First-principles data

When ordered PbS0.4Se0.4Te0.2 (I-4m2) (at 1 GPa) is calculated with r²SCAN, the cell volume per atom is 32.5 Å³/atom. We ran SevenNet-0 (machine-learned potential) on CdZn3S3Se (R3m) (+2% biaxial strain in the (0001) plane) and found that its strain energy per atom is 6.307 meV atom⁻¹ and its average in-plane stress (σ_xx + σ_yy)/2 (tensile > 0) is 2.193 GPa. We ran GGA-PBEsol on Sn2VWS8 (C2/m) (+1.5% uniaxial strain along [010]) and found that its distance from Sn to its farthest first-shell neighbor is 2.647 angstrom and its average Poisson strain is -0.349 %. When Ga2Al2N2AsP (P2) (+1.5% biaxial strain in the (001) plane) is calculated with LAK (remark: doubtful), the average DOS within approximately ±0.2 eV of the Fermi level is 0.035 states/eV per atom.